Compound & Symmetry & Case & Method & Mean outward shift of the defect site's first shell of neighbours [Å] & Largest shift of a host atom [Å] \\
\hline
L12 NbZn3 & Pm-3m & neutral Nb vacancy, 32-atom cell & GGA-PBEsol & -0.072 & 0.072 \\
Sb3As & R-3m & neutral Sb monovacancy, under +1.5% of biaxial strain in the (0001) plane, 32-atom cell & GGA-PBE & 0.034 & 0.309 \\
CsLaS2 & R-3m & neutral Cs monovacancy, under +2% of biaxial strain in the (0001) plane (on the ordered crystal's own axes), 28-atom cell & GGA-PBEsol & 0.071 & 0.105 \\
Ti2Ni2AlP & R3m & neutral Ti monovacancy (10-fold site), 24-atom cell & GGA-PBE & -0.032 & 0.336 \\